First-principles data

crystal, symmetry, system, theory, specific surface energy [J m-2]
Tl₂SeCl₄, P4/mmm, (111) slab, r2SCAN, 0.11